DFT results

- excess Ru atom in non-crystalline TaN, inserted into the largest voids, then relaxed, average over sites: RPBE on r2SCAN geometries (remark: the same calculation in r2SCAN missed its lab check; a learned potential made the glass; some hops end in hardly any well; an estimate, as the glass settled further at some sites; single hops understate the barrier to diffusion) E_sol(TS) of the lowest-barrier hop, ref. bulk Ru 2.41 eV
- an extra Si atom in amorphous Ta4N5, relaxed from the largest voids, mean over sites: RPBE on r2SCAN geometries (remark: the same calculation in r2SCAN missed its lab check; a learned potential made the glass; an estimate, as the glass settled further at some sites; single hops understate the barrier to diffusion) E_sol(TS) of the lowest-barrier hop, ref. bulk Si 1.72 eV
- excess P atom in non-crystalline Ru80P20, inserted into the largest voids, then relaxed, average over sites: PBEsol on r2SCAN geometries (remark: not checked against measurements; a learned potential made the glass; some hops don't start from their lowest state; other atoms move most in some hops) E_sol(TS) of the lowest-barrier hop, ref. bulk P -0.13 eV
- excess B atom in non-crystalline Ta36Si14N50, inserted into the largest voids, then relaxed, average over sites: r2SCAN (remark: this method missed its lab check; a learned potential made the glass; the glass settled further at some sites; an estimate, as the glass settled further at some sites; single hops understate the barrier to diffusion) E_sol(TS) of the lowest-barrier hop, ref. bulk B 1.42 eV
- excess Ga atom in non-crystalline Ta40W35Si25, inserted into the largest voids, then relaxed, average over sites: PBEsol on r2SCAN geometries (remark: the same calculation in r2SCAN missed its lab check; a learned potential made the glass; other atoms move most in some hops; some hops don't start from their lowest state; an estimate, as the glass settled further at some sites; the glass settled further at some sites; single hops understate the barrier to diffusion) E_sol(TS) of the lowest-barrier hop, ref. bulk Ga 1.78 eV
- excess Zr atom in non-crystalline Ru80P20, inserted into the largest voids, then relaxed, average over sites: PBEsol on r2SCAN geometries (remark: not checked against measurements; a learned potential made the glass; other atoms move most in some hops) E_sol(TS) of the lowest-barrier hop, ref. bulk Zr 1.21 eV
- excess K atom in non-crystalline Ru72B28, inserted into the largest voids, then relaxed, average over sites: r2SCAN (remark: not checked against measurements; a learned potential made the glass; other atoms move most in some hops) E_sol(TS) of the lowest-barrier hop, ref. bulk K 6.98 eV
- excess Mg atom in non-crystalline Ti35Al15N50, inserted into the largest voids, then relaxed, average over sites: RPBE on r2SCAN geometries (remark: the same calculation in r2SCAN missed its lab check; a learned potential made the glass; an estimate, as the glass settled further at some sites; single hops understate the barrier to diffusion) E_sol(TS) of the lowest-barrier hop, ref. bulk Mg 1.62 eV
- excess Sb atom in non-crystalline NbN, inserted into the largest voids, then relaxed, average over sites: PBEsol on r2SCAN geometries (remark: the same calculation in r2SCAN missed its lab check; a learned potential made the glass; other atoms move most in some hops; an estimate, as the glass settled further at some sites; the glass settled further at some sites; single hops understate the barrier to diffusion) E_sol(TS) of the lowest-barrier hop, ref. bulk Sb 3.60 eV
- excess Ge atom in non-crystalline Ru46W28N26, inserted into the largest voids, then relaxed, average over sites: r2SCAN (remark: this method missed its lab check; a learned potential made the glass; other atoms move most in some hops; an estimate, as the glass settled further at some sites; single hops understate the barrier to diffusion) E_sol(TS) of the lowest-barrier hop, ref. bulk Ge 1.49 eV
- excess Ir atom in non-crystalline NbN, inserted into the largest voids, then relaxed, average over sites: RPBE on r2SCAN geometries (remark: the same calculation in r2SCAN missed its lab check; a learned potential made the glass; other atoms move most in some hops; an estimate, as the glass settled further at some sites; the glass settled further at some sites; single hops understate the barrier to diffusion) E_sol(TS) of the lowest-barrier hop, ref. bulk Ir 2.57 eV
- excess Al atom in non-crystalline Ta2N, inserted into the largest voids, then relaxed, average over sites: PBEsol on r2SCAN geometries (remark: the same calculation in r2SCAN missed its lab check; a learned potential made the glass; a lower path may be missing; other atoms move most in some hops; the glass settled further at some sites; an estimate, as the glass settled further at some sites; single hops understate the barrier to diffusion) E_sol(TS) of the lowest-barrier hop, ref. bulk Al 2.06 eV